Simulation summary

Formula & Case & Method & Remark & Initial-state chemical shift of the Ga 1s binding energy from its mean in the defect-free film [eV] & Initial-state contribution to the Ga 1s binding energy shift, referenced to the same atom with no defect present [eV] \\
\hline
InGaZnO$_4$ in a low-density amorphous state at 5.53 g/cm³ & Ga atom (with a share of the trapped electrons; neighbours O at 1.87, 1.87 and 1.88 Å; nearest metal In at 2.60 Å; 3.42 Å from the defect) at interstitial H (charge -1; as a hydroxyl; nearest metals Zn at 2.3 Å, In at 2.6 Å, Zn at 2.9 Å, In at 2.9 Å and Ga at 2.9 Å) & r2SCAN & not checked against measurements; a learned potential made the glass; metals trap two of the electrons, and in HSE06 such forms are almost never as stable as charge +1; without the cell's charged background, about 0.2 eV higher per unit of positive charge; with the core hole its sign may differ & 0.16 & 0.25 \\